DFT results

We ran r2SCAN on wurtzite GaN with Zn on 6.25% of the cation sites and compensating vacancies on 2.08% of the N sites (stress-free, one quasi-random Ga45Zn3N47 cell, single domain) (remark: not checked against measurements) and found that its piezoelectric stress constant e33 is 0.76 C/m2, its piezoelectric stress constant e31 is -0.39 C/m2, its piezoelectric stress constant e15 is -0.28 C/m2 and its e31,f piezoelectric coefficient of a substrate-clamped film is -0.58 C/m2.
When polar orthorhombic (Pca21) HfO2 ((011) film at +1% biaxial strain, single domain, axis 1 the long one and 3 along the polarization as counted from fluorite) is calculated with PBEsol (remark: not checked against measurements), the piezoelectric stress constant e33 is -1.42 C/m2, the piezoelectric stress constant e31 is -2.01 C/m2, the piezoelectric stress constant e32 is -1.55 C/m2, the piezoelectric stress constant e15 is -0.36 C/m2 and the piezoelectric stress constant e24 is 0.63 C/m2.
When P-doped wurtzite Al₀.₆₇Sc₀.₃₃N (4.17% anion substitution) (stress-free, Al₃₂Sc₁₆P₂N₄₆ SQS supercell, one configuration, monodomain) is calculated with r2SCAN+rVV10 (remark: not checked against measurements), the piezoelectric stress constant e33 is 2.13 C/m2, the piezoelectric stress constant e31 is -0.63 C/m2, the piezoelectric stress constant e15 is -0.24 C/m2 and the e31,f piezoelectric coefficient of a substrate-clamped film is -1.74 C/m2.
When Sr/Ti co-substituted wurtzite GaN with cation-site fractions of 8.33% Sr and 8.33% Ti (stress-free, Ga₄₀Sr₄Ti₄N₄₈ SQS supercell, one configuration, monodomain) is calculated with LDA (remark: not checked against measurements), the piezoelectric stress constant e33 is 0.91 C/m2, the piezoelectric stress constant e31 is -0.38 C/m2, the piezoelectric stress constant e15 is -0.34 C/m2 and the e31,f piezoelectric coefficient of a substrate-clamped film is -0.70 C/m2.